Simulation summary

compound, space group, system, theory, remark, result
bixbyite In2O3, Ia-3, "Si on In's site next to interstitial H, charge +2, C1 symmetry, local vibrational mode: the 3rd highest of 7, a bend or wag of H across its bond to O", HSE06 at r2SCAN's lattice, -, harmonic vibrational wavenumber 966 1/cm
(10-10) surface of AlN with one NH₂ group bonded to each outermost aluminum and one hydrogen atom to each outermost nitrogen, -, "band of the antisymmetric N-H stretch of NH2 bonded to Al and Hf (one mode per cell) at the reacting site after the step N-H* + HfCl4 → N-HfCl3* + HCl, cell area 0.9 nm²", DFT (PBEsol), the product may have lower forms, ω_harm 3390 1/cm
zinc-blende ZnS, "F-43m, No. 216", "sodium–hydrogen complex (Na_Zn–Hᵢ), charge 0, C3v symmetry, local vibrational mode: the highest of 8, mainly a stretch of S-H", r2SCAN meta-GGA, -, harmonic vibrational wavenumber 2624 1/cm; vibrational wavenumber in the harmonic approximation using a cell with 64 sites and a single k point 2613 1/cm; harmonic vibrational frequency of the deuterated defect (H → D) 1883 1/cm; vibrational frequency in the harmonic approximation with one sulfur-32 atom 1.35 Å from the defect's hydrogen replaced by sulfur-34 2622 1/cm
m-hafnia, -, "carbon–strontium complex (C_O–Sr_Hf), charge +4, at a 3-fold site of O, C1 symmetry, local vibrational mode: the 2nd highest of 4", PBEsol at r2SCAN's lattice, "its lab check passed, but had no case like this", harmonic vibrational wavenumber 1404 1/cm
gaseous In(OH2)⁺, -, "singlet, cation of: aquaindium", ωB97X-D3(BJ), -, "harmonic frequency ω_1 (of 6 modes, lowest first) 218 1/cm; harmonic frequency ω_2 (of 6 modes, lowest first) 322 1/cm; harmonic frequency ω_3 (of 6 modes, lowest first) 417 1/cm; harmonic frequency ω_4 (of 6 modes, lowest first) 1650 1/cm; harmonic frequency ω_5 (of 6 modes, lowest first) 3795 1/cm; harmonic frequency ω_6 (of 6 modes, lowest first) 3881 1/cm"
clean Si(111)-2×2 with adatoms, -, "band of the Si-Si stretch of SiH2 bonded to Cl and Si (mixed with the motion of the slab's own bonds; one mode per cell) at the reacting site after the step SiH2Cl2(g) → SiH2Cl* + Cl* (at an adatom and the nearest rest atom (bare Si and bare Si)), 1.5 nm² cell", DFT (PBEsol), the product may have lower forms, ω_harm 435 1/cm
(101)-oriented alpha-cristobalite SiO₂ with 4.9 Q3 Si-OH surface sites per nm², -, "band of the O-H stretch of hydrogen-bonded OH bonded to Si (one mode per cell) at the reacting site before the step Hf-O-H* + SiH3(NiPr2) → Hf-O-SiH3* + HNiPr2 (earlier: HfCl4 binds at O-H and loses Cl as HCl, then H2O replaces the grafted group's Cl with OH, releasing HCl (three times)), cell area 1.6 nm²", DFT (PBEsol), such values missed their lab check in r2SCAN+rVV10, ω_harm 3110 1/cm
"NH₂/NH-terminated β-Si₃N₄(0001) (6.0 NH₂ nm⁻², 6.0 NH nm⁻²)", -, "band of the antisymmetric Mo-Cl stretch of Cl bonded to Mo (mixed with the skeletal bend at Mo bonded to three Cl and two N; skeletal bend at Si bonded to four N; one mode per cell) at the reacting site after the step N-MoCl4* + NH3 → N-MoCl3(NH2)* + HCl (earlier: MoCl5 binds at N-H and loses Cl as HCl; one surface proton had also moved), cell area 1.5 nm²", rev-vdW-DF2, "such values missed their lab check in r2SCAN+rVV10; the product may have lower forms; less sure, as it couples to atoms that were held", ω_harm 318 1/cm
gaseous XeF3, -, name: xenon trifluoride, ωB97X-D3(BJ), -, "harmonic frequency ω_1 (of 6 modes, lowest first) 84 1/cm; harmonic frequency ω_2 (of 6 modes, lowest first) 196 1/cm; harmonic frequency ω_3 (of 6 modes, lowest first) 222 1/cm; harmonic frequency ω_4 (of 6 modes, lowest first) 226 1/cm; harmonic frequency ω_5 (of 6 modes, lowest first) 563 1/cm; harmonic frequency ω_6 (of 6 modes, lowest first) 599 1/cm"
cubic gallium arsenide, -, "arsenic–oxygen complex (As_Ga–O_As), charge -1, Cs symmetry, local vibrational mode: the highest of 2, an asymmetric Ga-O-Ga stretch", r2SCAN meta-GGA, may depend on the cell's size and k-points, harmonic vibrational wavenumber 623 1/cm; harmonic vibrational frequency with ¹⁸O substituted for ¹⁶O at the defect O atom 591 1/cm
GaN(0001) with three NH₂ and one NH₃ per four surface Ga atoms (one adsorbate on each), -, "band of the Ga-N stretch of NH2 bonded to Ga (mixed with the torsion of NH2 bonded to Ga; motion of the slab's own bonds; 10 modes per cell), cell area 1.0 nm²", r2SCAN+rVV10, the slab has an unscreened polarization field, intensity-weighted centroid of the harmonic frequencies 561 1/cm; ω_harm (D in place of H) 504 1/cm
gaseous Te(SH)⁺, -, "triplet, cation of: (sulfanyl)tellurium", ωB97X-D3(BJ), a ground state's spin is unsure, "harmonic frequency ω_1 (of 3 modes, lowest first) 446 1/cm; harmonic frequency ω_2 (of 3 modes, lowest first) 754 1/cm; harmonic frequency ω_3 (of 3 modes, lowest first) 2683 1/cm"
gaseous VBr2⁻, -, "quintet, anion of: vanadium dibromide", ωB97X-D3(BJ), -, "harmonic frequency ω_1 (of 4 modes, lowest first) 38 1/cm; harmonic frequency ω_2 (of 4 modes, lowest first) 63 1/cm; harmonic frequency ω_3 (of 4 modes, lowest first) 161 1/cm; harmonic frequency ω_4 (of 4 modes, lowest first) 305 1/cm"
2H-molybdenum disulphide, -, "interstitial hydrogen atom (Hᵢ), 2H polytype, at the measured lattice, charge 0, Cs symmetry, local vibrational mode: the highest of 3, mainly a stretch of S-H", HSE06 hybrid DFT, -, harmonic vibrational wavenumber 2246 1/cm
cubic diamond (carbon), -, "interstitial nitrogen atom (Nᵢ), charge +1, C2 but nearly C2v symmetry, local vibrational mode: the 3rd highest of 3", RPBE at r2SCAN's lattice, -, harmonic vibrational wavenumber 1408 1/cm
clean Cu(111), -, "band of the bend of CH bonded to two C (the 5th highest in wavenumber of 8 such; 2 modes per cell) at the reacting site after the step aniline → NHPh* + H* (aniline dissociates at a bond to H), cell area 0.9 nm²", DFT (PBEsol), such values missed their lab check in r2SCAN+rVV10; the product may have lower forms, intensity-weighted centroid of the harmonic frequencies 925 1/cm